Calculated properties

compound, space group, case, functional, remark, result, expt.
D022 Ni3V, -, -, PBEsol, -, cell length a 3.480 angstrom; lattice parameter c 7.110 angstrom; density 8.758 g cm⁻³; avg. NN distance rNN 2.460 angstrom; shortest interatomic contact 2.460 angstrom, "a = 3.54, c = 7.22 Å (D0_22)"
NbMoS2Se2, "P3m1, no. 156", "neutral Mo vacancy, 24-atom cell, from the pure elements", PBEsol+D3(BJ)-ATM+SOC, doubtful: it includes the strain energy of another functional's geometry, E_form 5.64 eV, -
Al2NP, R3m, -, PBE, -, cell length a 3.483 angstrom; lattice parameter c 17.48 angstrom; density 2.684 g cm⁻³; avg. NN distance rNN 2.041 angstrom; shortest interatomic contact 1.913 angstrom, -
RuCo(001) surface, "Cmcm, no. 63", 11.7 Å film, r2SCAN+rVV10, doubtful, WF 5.13 eV, -
LaCuOSe, P4/nmm, "(100) surface, 6.1 Å film", PBEsol, doubtful: it includes the strain energy of another functional's geometry, surface energy σ 0.84 J m⁻², -
2H-MoS2, P63/mmc, "Bi substituting for S, under +3.6% of biaxial strain in the (0001) plane, 1 in 16", PBE+D3(BJ), -, cell length a 3.261 angstrom; lattice parameter c 12.18 angstrom; average distance from the dopant site to its 3 nearest neighbors 2.857 angstrom; change in average atomic volume 2.180 %, -
Ni2Pt(001) surface, "Immm, no. 71", 11.6 Å film, PBE, doubtful: it includes the strain energy of another functional's geometry, surface energy σ 2.43 J m⁻², -
2H-SiGe(10-10) surface, -, "6.8 Å film, hydrogen-capped", PBEsol, -, calculated min. direct gap 0.990 eV, -
Cd4Te3Se, "P-43m, no. 215", -, PBE0@PBE, -, calculated energy gap 1.98 eV, -
B2 cobalt monoaluminide(110) surface, -, 12.1 Å film, LDA, -, WF 4.90 eV, -
Mo3WO12, "Amm2, no. 38", "sheet, 1 layer", HSE06@PBE, doubtful, EA 7.42 eV, -
CuCrSe2 (copper chromium diselenide), "R3m, no. 160", "(11-20) slab, 5.5 Å film", PET-OMat-S (machine-learned potential), -, surface energy σ 0.48 J m⁻², -
Sc2O3 (scandium sesquioxide), "R-3c, no. 167", -, PBEsol, -, heat of formation -3.63 eV atom⁻¹, "Sc2O3 (C-type, Ia-3): formation enthalpy -1906 kJ/mol"
AlGaNP, "P3m1, no. 156", -, LDA, doubtful, polycrystalline shear modulus in the Voigt-Reuss-Hill approximation 57.71 GPa; VRH-averaged elastic modulus E 150.0 GPa; elastic tensor component C11 194.3 GPa; elastic tensor component C12 96.83 GPa; elastic tensor component C13 75.07 GPa; elastic tensor component C33 242.8 GPa, -
Ga5InN6, "P3m1, no. 156", "C substitutional on N (site 1 of 6), 1 in 18", r²SCAN, -, substitution energy E_sub 3.50 eV, -
Ga3PAs2, "P3m1, no. 156", "neutral P-on-Ga antisite defect (site 3 of 6), 36-atom cell, from the pure elements", WC, -, E_form 2.44 eV, -